DFT results

At the vdW-DF-cx level, Mg$_2$HgS$_2$Se (R3m) shows an electron effective mass of 0.13 electron masses.
According to r²SCAN+D3(BJ), CClN (Pmmn) has an electron effective mass of 0.94 electron masses.
At the vdW-DF-cx level, Al$_2$YLaO$_6$ (Imm2) (at 3 GPa) shows an electron effective mass of 0.77 electron masses.
At the HSEsol level, CaSr$_2$NAs (Imma) shows an electron effective mass of 0.20 electron masses.
At the mTASK level, ZnHg$_2$MgTe$_4$ (P3m1) shows an electron effective mass of 0.09 electron masses.
At the r²SCAN level, Cd$_5$Mg$_2$Te$_7$ (R3m) (+0.75% biaxial strain in the (0001) plane) shows an electron effective mass of 0.12 electron masses.
According to optPBE-vdW, K$_3$AsP$_2$ (C2/c) (-0.8% uniaxial strain along [100]) has an electron effective mass of 1.66 electron masses.
According to GGA-PBEsol, YLaSiN$_2$O$_2$ (P3m1) has an electron effective mass of 0.40 electron masses.